Calculated properties

compound  symmetry  case  theory  remark  defect formation enthalpy ΔH<sub>f</sub> [eV]
FePd<sub>9</sub>Ag<sub>2</sub>  P4/mmm  neutral H<sub>i</sub> defect, pure-element reservoirs, 24-atom supercell  PBEsol  -  -0.4
CoNi<sub>2</sub>Ga<sub>6</sub>  P-3m1  neutral V<sub>Ni</sub> defect, pure-element reservoirs, 36-atom supercell  r2SCAN+rVV10  -  1.0
Hf<sub>2</sub>PdNi<sub>3</sub>Al<sub>2</sub>  P-4m2  neutral Pd<sub>Ni</sub> defect (site 1 of 3), pure-element reservoirs, 32-atom supercell  HSE06  doubtful: it includes the strain energy of another functional's geometry  -0.4
CaPtGe  P31m  neutral V<sub>Pt</sub> defect (next to 3 Ca and 6 Ge), pure-element reservoirs, 27-atom supercell  optB88-vdW  doubtful: it includes the strain energy of another functional's geometry  2.2
Sc5S7  C2/m  neutral S vacancy (site 4 of 4), 36-atom cell, Sc-rich  HSE06  doubtful: it includes the strain energy of another functional's geometry  0.5
Ba<sub>4</sub>La<sub>3</sub>YTe<sub>8</sub>  R-3m  neutral V<sub>Ba</sub> defect (site 2 of 2), pure-element reservoirs, 32-atom supercell  HSE06  doubtful: it includes the strain energy of another functional's geometry  1.8
LuSi<sub>2</sub>TaO<sub>8</sub>  I-4m2  neutral V<sub>O</sub> defect (site 2 of 2), pure-element reservoirs, 36-atom supercell  HSE06  -  5.5
CaSn2Sb  P4/mmm  neutral O interstitial, 32-atom cell, from the pure elements  PBEsol  -  -2.1
La2Ir4AsP3  P-4m2  neutral Ir interstitial, 30-atom cell, from the pure elements  PBEsol  doubtful: the cell, or its vacuum, may be too small for this result  3.5
Zr<sub>7</sub>C<sub>3</sub>N<sub>4</sub>  C2/m  neutral V<sub>Zr</sub> defect (site 1 of 4), pure-element reservoirs, 42-atom supercell  OFR2  doubtful: it includes the strain energy of another functional's geometry  6.0
Ba<sub>2</sub>Ti<sub>2</sub>O<sub>5</sub>  P4/mmm  neutral He<sub>i</sub> defect, pure-element reservoirs, 36-atom supercell  r2SCAN+SOC  -  1.1
MgZnIn<sub>4</sub>O<sub>8</sub>  R3m  neutral V<sub>O</sub> defect (next to 3 In and 1 Zn), pure-element reservoirs, 28-atom supercell  HSE06  -  4.2